Computed values

| Compound | Space group | Case | Functional | Remark | Energy of substitution [eV] |
|---|---|---|---|---|---|
| trigonal Al$_{5}$GaP$_{3}$As$_{3}$ | P3m1, No. 156 | zinc-for-aluminum substitution (site 3 of 5), substitution level 1/20 | PET-OMat-S (machine-learned potential) | - | 1.00 |
| Si5C2Ge3 | Cm | Sn substituting for Ge (site 2 of 3), 1 in 9 | r²SCAN | - | 1.38 |
| trigonal Sr$_{2}$PH | P3m1, No. 156 | barium-for-strontium substitution (6-fold site), substitution level 1/18 | MACE-MPA-0 (machine-learned potential) | - | -0.03 |
| rhombohedral ordered Sc$_{0.75}$Al$_{0.25}$N | R$\bar{3}$m, No. 166 | lead-for-scandium substitution (site 1 of 2), substitution level 1/12 | DFT-LDA | doubtful: it includes the strain energy of another functional's geometry | 7.52 |
| Ga2AlP3 | P3m1 | Zn substituting for Ga (site 1 of 2), 1 in 8 | GGA-PBE | doubtful: it includes the strain energy of another functional's geometry | 0.96 |
| trigonal Zn$_{3}$S$_{2}$Se | P3m1, No. 156 | bismuth-for-selenium substitution (site 1 of 2), substitution level 1/8 | GGA-PBE | - | 2.89 |
| rhombohedral ordered In$_{0.25}$Ga$_{0.75}$P | R3m, No. 160 | silicon-for-gallium substitution (site 3 of 3), in-plane biaxial strain of +3%, (0001) orientation (pseudocubic {111}), 1-in-12 substitution | PET-OMat-S (machine-learned potential) | - | 0.89 |
| ferroelectric LiTaO3 | R3c | Pd substituting for Li, 1 in 8 | rSCAN | doubtful: it includes the strain energy of another functional's geometry | 5.66 |
| monoclinic HfSi$_{5}$C$_{6}$ | Pm, No. 6 | boron-for-carbon substitution (site 2 of 6), substitution level 1/12 | r²SCAN | - | 2.02 |
| hexagonal tungsten sulfide selenide (WSeS) | P$\bar{6}$m2, No. 187 | antimony-for-sulfur substitution (site 1 of 2), substitution level 1/12 | MACE-MPA-0+D3(BJ) (machine-learned potential) | - | 2.66 |
| trigonal Al$_{2}$W$_{3}$Hf$_{3}$C$_{4}$ | P3m1, No. 156 | yttrium-for-hafnium substitution (site 2 of 3), substitution level 1/12 | MACE-MPA-0 (machine-learned potential) | - | 1.17 |
| cubic gold (Au) | Fm$\bar{3}$m, No. 225 | substitutional zinc, substitution level 1/27 | SevenNet-l3i5 (machine-learned potential) | - | -0.65 |
| C | Fd-3m | Al substituting for C, 1 in 54 | r²SCAN | - | 7.66 |
| rutile-type iridium(IV) oxide | - | nitrogen-for-oxygen substitution, substitution level 1/16 | r²SCAN | - | 1.92 |
| cubic AlRu$_{2}$Mo | Fm$\bar{3}$m, No. 225 | silicon-for-aluminum substitution, substitution level 1/8 | MACE-MPA-0 (machine-learned potential) | - | 0.66 |
| orthorhombic CuBe$_{3}$O$_{4}$ | Amm2, No. 38 | chlorine-for-oxygen substitution (next to 4 Be), substitution level 1/16 | GGA-PBEsol | doubtful: it includes the strain energy of another functional's geometry | 1.83 |
| Ni5Au7AgIn3 | Amm2 | As substituting for In (next to 10 Au and 2 Ni), 1 in 6 | GGA-PBE | doubtful: it includes the strain energy of another functional's geometry | 1.03 |
| triclinic Ge$_{6}$Si | P$\bar{1}$, No. 2 | gallium-for-germanium substitution (site 1 of 6), substitution level 1/24 | GGA-PBE | - | 0.20 |
| tetragonal yttrium oxide chloride (YOCl) | P4/nmm, No. 129 | selenium-for-chlorine substitution, doped at 1 in 8, biaxially strained by -1.5% in the (001) plane | MACE-MPA-0 (machine-learned potential) | doubtful: it relaxed to a cell whose proportions differ from the given one's by over 8% | 1.50 |
| Cd8S5Se3 | P3m1 | I substituting for S (site 3 of 5), 1 in 15 | SevenNet-0+D3(BJ) (machine-learned potential) | - | 0.04 |
| Mg2SSe | P-4m2 | I substituting for Se, 1 in 8 | GGA-PBE | doubtful: it includes the strain energy of another functional's geometry | 2.08 |
| beta-Si3N4 | P63/m | C substituting for N (site 2 of 2), 1 in 16 | DFT-LDA | doubtful: it includes the strain energy of another functional's geometry | 4.69 |
| monoclinic ordered NiGe$_{0.25}$Si$_{0.75}$ | Pm, No. 6 | cobalt-for-silicon substitution (site 1 of 3), substitution level 1/12 | MACE-MPA-0 (machine-learned potential) | - | 1.85 |
| monoclinic lanthanum pyrosilicate (La$_{2}$Si$_{2}$O$_{7}$) | P2$_{1}$/m, No. 11 | nitrogen-for-oxygen substitution (site 4 of 5), substitution level 1/28 | optB88-vdW | doubtful: it includes the strain energy of another functional's geometry | 5.23 |